Simulation summary

crystal, symmetry, case, functional, remark, a_iso(¹⁴N) [MHz], axial part b of the ¹⁴N hyperfine interaction (A∥ = a_iso + 2b) [MHz]
AlN, -, "pair made of substitutional Ti on the Al site and substitutional Mg on the Al site, charge -1, spin 1/2, about Cs symmetry, nucleus: N with 2 Al at 1.84 Å, 1 Ti at 1.90 Å and 1 Mg at 2.07 Å, 1.9 Å from the atom with the most spin", r2SCAN on HSE06 geometries, in a test radical the isotropic part was over 25% off the all-electron value, -3.80, -0.50
BN, "F-43m, no. 216", "pair made of a vacancy on the N sublattice and substitutional C on the B site, charge +1, spin 1/2, about C3v symmetry, nucleus: N with 4 B at 1.52 to 1.57 Å, 4.09 Å from the atom with the most spin, mean of 3 alike", r2SCAN on HSE06 geometries, in a test radical the isotropic part was over 25% off the all-electron value, 4.34, 0.96